First-principles data

the Zr-Zn compound Zr5Zn [P4/mmm, #123] was studied in r²SCAN, where its density of states N(E) averaged over approximately E_F ± 0.4 eV equals 1.128 states/eV per atom.

The (001) surface of Rh-Pt-In compound RhPt3In [Cmcm, #63] (film 3.9 angstroms in thickness) was studied in r²SCAN, where its E_vac − E_F equals 5.10 eV.